ωB97X-D3(BJ) run on transition state (TS) for gas-phase formation of W(OSi(OH)(OSiH3)2)Cl4 and HCl from WCl5 and Si(OH)2(OSiH3)2, doublet path; second reactant: a molecular model of a geminal silanol; surface modeled: silica finished: W-Cl distance (breaking bond) = 2.59 Å, W-Cl Mayer bond order (breaking bond) = 0.54, H-O distance (breaking bond) = 1.29 Å, H-O Mayer bond order (breaking bond) = 0.30, W-O distance (forming bond) = 1.96 Å, W-O Mayer bond order (forming bond) = 0.78
HSE06 hybrid DFT run on interstitial H near the SiO2/Si0.75Ge0.25(110) interface, with the Si0.75Ge0.25 strained to Si, 0.1 Å into the Si0.75Ge0.25 from interface 2, bonded to 1 O at charge +1, bonded to 1 Si at charge -1 (remark: one site in one model; its depth differs with its charge) finished: net spin moment (charge state +1) = 0.00 μB, length of the H atom's shortest bond, to O (charge state +1) = 0.988 Å, intrinsic atomic orbital (IAO) charge of the H atom (charge state +1) = 0.42 e
r²SCAN+rVV10 run on fluorinated monoclinic HfO2(-111), with 18.3 F per nm², ligand transfer F* + BCl3 → Cl* + BFCl2, which hands Cl to a top Hf atom (originally bonded to 5 F and 3 O; already with 1 Cl in place of as many F), 1.31 nm² cell (remark: not checked against measurements; a surface atom is also pulled from its site; the starting surface has a lower form; the surface is metastable, as it has a lower form) finished: reaction energy (from the separated reactants to the separated products) = 0.43 eV, reaction energy (from the separated reactants to the adsorbed products, before desorption) = -0.29 eV, desorption energy of the gaseous product = 0.72 eV
DFT (PBEsol) run on gadolinium- and germanium-doped Pca2_1 Hf0.5Zr0.5O2 with the two dopants on 12.5% and 6.25% of the cation sites respectively and 3.12% of the O sites vacant for charge compensation, stress-free, one quasi-random Hf13Zr13Gd4Ge2O62 cell, single domain, axis 1 the long one and 3 along the polarization as counted from fluorite (remark: not checked against measurements) finished: elastic constant C11 = 311 GPa, elastic constant C22 = 346 GPa, elastic constant C33 = 344 GPa, elastic constant C23 = 120 GPa, elastic constant C13 = 107 GPa, elastic constant C12 = 129 GPa
r²SCAN+rVV10 run on rutile TiO2 codoped with 1 Y_Ti and 1 Cl_O per 8 f.u., lowest arrangement found, stress-free, space group Cm (remark: not checked against measurements; its symmetry isn't settled) finished: share of O in the valence band edge = 0.95, share of Ti in the conduction band edge = 0.94, share of O in the conduction band edge = 0.06
r²SCAN + SOC + Boltzmann transport run on PtIn2 (space group No. 225) (remark: the same calculation in r2SCAN missed its lab check) finished: electron mean free path at 295 K, as ρλ over the phonon-limited resistivity = 15.6 nm, current-weighted electron mean free path at 295 K = 16.3 nm
r²SCAN+rVV10 run on pseudomorphic Os overlayer on Pd(100), 2 monolayers (remark: the slab's magnetism may be an artefact) finished: work function = 5.31 eV, shortest distance from the first layer to substrate Pd = 2.78 Å, Bader charge per atom of the first layer = 0.17 e, magnitude of the top layer's Hirshfeld spin moment per atom = 0.03 μB, top layer's d-band centre relative to the Fermi level = -1.68 eV
r2SCAN meta-GGA run on monoclinic gallium(III) oxide, O-site As, on the O site with 3 Ga neighbours at a mean 1.91 Å, net spin 0 μB at charge +1 and 1 μB at charge 0, in a metastable form at charge +1 (remark: a lower electronic state was found; one charge is never the lowest (negative U); one vibration describes it poorly; from an extrapolated curve; such barriers missed their lab check, and real ones can be far lower) finished: classical capture barrier from the configuration-coordinate curves (electron capture at charge +1) = 0.16 eV, Marcus capture barrier (electron capture at charge +1) = 0.05 eV
PBE0-D3(BJ)//ωB97X-D3(BJ) run on reaction RuF3Cl(g) + e⁻ → RuF3⁺(g) + Cl(g) + 2e⁻ (remark: not checked against measurements; a ground state's spin is unsure) finished: thermochemical threshold energy at 0 K = 13.09 eV
B3LYP-D4/C-PCM run on the first intermediate in the aqueous cleavage of the Zr-O bond of Zr(OH)3-OSi(OH)3 (a cluster model of a silicate of Zr) by HCl, 3 further explicit waters, etchant at 1 mol/L, its parts already together, a path on which the metal first binds the new group; at this point: with the bond whole and a new group other than water on the metal finished: Zr-O distance (bond to the leaving group) = 2.017 Å, Zr-Cl distance (new bond) = 2.577 Å, angle between the new bond and the bond to the leaving group = 158 degrees
ωB97M-V/SMD//B3LYP-D4 run on intermediate in the aqueous cleavage of the Si-N bond of Si(OH)3-NH2 (a cluster model of silicon nitride) by HF, 3 further explicit waters, etchant at 1 mol/L, associative path; at this point: adduct finished: Si-N Wiberg bond order (bond to the leaving group) = 0.44, intrinsic atomic orbital charge on the central Si = 1.92 e, intrinsic atomic orbital charge on the leaving N = -0.78 e, Si-F Wiberg bond order (new bond) = 0.51
rev-vdW-DF2 run on elementary step MoN(CO)* → Mo(CO)* + N* over Mo/N-terminated β-Mo2N(001) (remark: this method missed its lab check; the saddle has no imaginary mode on a rigid slab) finished: activation barrier from the adsorbed reactant = 0.68 eV
HSE06 hybrid DFT run on B-tantala, Ta-site In finished: zero phonon line (electron capture at charge -1) = 3.50 eV, relaxation energy (electron capture at charge -1) = 1.69 eV, mean phonon energy (electron capture at charge -1) = 50 meV, lower bound on the Huang Rhys factor (electron capture at charge -1) = 33.7, classical barrier to nonradiative capture (electron capture at charge -1) = 0.48 eV, emission peak if radiative (electron capture at charge -1) = 1.81 eV
ωB97M-V//r²SCAN+rVV10 run on SiCl4 adsorbed on GaN(10-10), with one OH on each top Ga and one H on each top N, coverage 1.01 per nm², reacted: split into SiOHCl3 (with OH from the surface, unbound) and Cl (on Ga), 1 Si-Cl bond opened (remark: not checked against measurements; other products may be lower) finished: reactive adsorption energy from the gas (negative if exothermic) = -1.70 eV
r²SCAN+rVV10 run on initially bare Cu(110), after adsorbing 2.8 F per nm², reaction F(g) → F(surface), 0.72 nm² cell (remark: this method missed its lab check) finished: mean reaction energy (from zero up to this coverage) = -4.32 eV
HSE06 on r²SCAN geometries run on amorphous 1:2:1 indium-gallium-zinc oxide, O atom (bonded to 3 Ga; 2.90 Å from the defect) at an O vacancy (charge +2; the missing O was bonded to 2 Ga and 1 Zn; nearest metals Zn at 2.1 Å, Ga at 2.7 Å, Ga at 2.9 Å, Ga at 3.3 Å and Ga at 3.3 Å) (remark: such values missed their lab check; a learned potential made the glass; includes a lasting rearrangement of the glass) finished: quadrupole coupling C_Q of ¹⁷O = 4.62 MHz